Simulation summary

We ran LAK with a full core hole on r2SCAN geometries on an O atom (neighbours Ga at 1.83 Å (which has 4 O), Zn at 2.07 Å (5 O), In at 2.25 Å (6 O)) in am-InGaZnO4 (non-defective cell, melt-quench realization 5, spectrum broadened by 1 eV, photon energies calibrated using the experimental ZnO peak) (remark: such values missed their lab check; a learned potential made the glass) and found that its O K-edge onset energy (σ = 0.25 Mb) is 531.60 eV, its spectral centroid E_c of the oxygen K-edge absorption in the range 528 to 548 eV is 538.01 eV, its O K-edge XAS peak position (1st of 3 peaks) is 533.4 eV, its O K-edge NEXAFS peak energy (2nd peak out of 3) is 540.3 eV and its photon energy at the 3rd of 3 O K-edge absorption maxima is 546.4 eV.